We ran PBEsol on HSE06 geometries on the mean line of the regular Ge atoms inside the amorphous GeO2 in a stack of model of the nitrided Ge(001)–GeO2 interface (remark: one small model of the interface) and found that its standard deviation over atoms of the initial-state Ge 2p shift is 0.13 eV.